Computed values

| crystal | symmetry | theory | K_0 [GPa] |
|---|---|---|---|
| GaScCuO₄ | R3m, rhombohedral | SevenNet-l3i5 (machine-learned potential) | 165 |
| Al₅PAs₂Sb₂ | Cm, monoclinic | PET-MAD-S 1.6 (machine-learned potential) | 62 |
| In₈Mn₄La | I4/mmm, tetragonal | PET-OMat-S (machine-learned potential) | 165 |
| ZnCd₂CaO₄ | Cm, monoclinic | MACE-MPA-0 (machine-learned potential) | 88 |
| Al₂AsSb | P3m1, trigonal | PBE | 56 |
| InScN₂ | P4/mmm, tetragonal | PBEsol | 195 |
| Zn₂Ag₂Sr | I4/mmm, tetragonal | PET-OMAD-S (machine-learned potential) | 58 |
| Al₄GaSb₅ | R3m, rhombohedral | PBEsol | 53 |